Within HISS+SOC, a (010)-oriented surface of In2Au2Sn (P2_1/m) (4.7-Å-thick slab) is found to have a calculated band gap of 0.00 eV.

Within rev-vdW-DF2, the (001) surface of V4Al5 (I4/mmm) (7.1 Å film) is found to have a density of states within about 0.2 eV of the Fermi level of 0.810 states/eV per atom.

Within r2SCAN, neutral W on the Hf site (site 1 of 2) in Hf2WIrO8 (Cmm2) (supercell size: 24 atoms) is found to have a density of states within about 0.4 eV of the Fermi level of 0.355 states/eV per atom.

A (001)-oriented surface of NaPrO2 (I4_1/amd) (5.4-Å-thick slab) was studied in TASK, where its ionization energy equals 1.12 eV.

Neutral Mg on the Cr site (11-fold site) in MgCr6P4 (P-6m2) (supercell size: 33 atoms) was studied in PBEsol, where its mean outward shift of the defect site's first shell of neighbours equals 0.048 Å and its largest shift of a host atom equals 0.104 Å.

A (100)-oriented surface of Sc3Si (Pnma) (10.7-Å-thick slab) was studied in HSE06, where its density of states within about 0.2 eV of the Fermi level equals 0.733 states/eV per atom.

W substituting for Zr in MgZr2As2 (P4/mbm) (1 in 12) was studied in r2SCAN+SOC (remark: doubtful: it includes the strain energy of another functional's geometry), where its substitution energy equals 3.59 eV.

A (110)-oriented surface of Ca2Zn3Ge (Pmc2_1) (7.6-Å-thick slab) was studied in PBEsol, where its surface energy equals 1.21 J/m2.